Computed values

transition-state theory on optB88-vdW//r²SCAN+rVV10 run on amorphous SiO2 with 4.1 OH per nm², tetrakis(ethylmethylamido)hafnium adsorbed on a full inhibitor layer of (dimethylamino)trimethylsilane (bound by SiMe3(NMe2) + H* → SiC3H9* + C2H7N; 2.8 per nm²), 1.45 nm² cell (remark: not checked against measurements; one patch of a glass that a learned potential made; the slab has a lower form; with estimated vibrations) finished: log10 of the rate constant of molecular desorption in s⁻¹ (150 °C) = 9.1, log10 of the rate constant of molecular desorption in s⁻¹ (250 °C) = 11.3, log10 of the rate constant of molecular desorption in s⁻¹ (350 °C) = 12.7